At the r²SCAN level, rhombohedral Th2Fe7 in R-3m shows a largest local moment of 2.72 μB, a spontaneous magnetization of 1.26 T and a ferromagnetic stabilization energy relative to the lowest competing magnetic order of 71 meV per magnetic atom. Experiment gives Th2Fe7 (Ce2Ni7 type, P63/mmc) a saturation moment per atom of 1.07 μB (0 K).